* a free-standing (001) film of 6 cation layers cut from monoclinic (P21/c) HfO2, with 3 H2O taken up on each face per 26 Å² cell: r²SCAN+rVV10 (remark: not checked against measurements) energy relative to the bulk monoclinic (P21/c) phase and free H2O at 0 K -137.2 meV per cation
* unsupported 4-cation-layer (100) slab cleaved from ferroelectric o-ZrO2 (Pca21), polar axis along c, 2 H2O adsorbed on each surface per 26 Å² cell: PBEsol on r²SCAN+rVV10 geometries (remark: not checked against measurements) energy relative to the bulk monoclinic (P21/c) phase and free H2O at 0 K -24.4 meV per cation, energy of the crystal that it was cut from relative to the bulk monoclinic (P21/c) phase 52.3 meV per cation
* a free-standing (110) film of 8 cation layers cut from monoclinic (P21/c) Hf0.5Zr0.5O2, Hf and Zr in alternate planes, with 2 H2O taken up on each face per 38 Å² cell: r²SCAN on r²SCAN+rVV10 geometries (remark: not checked against measurements) energy relative to the bulk monoclinic (P21/c) phase and free H2O at 0 K 53.4 meV per cation, energy of the crystal that it was cut from relative to the bulk monoclinic (P21/c) phase 0.3 meV per cation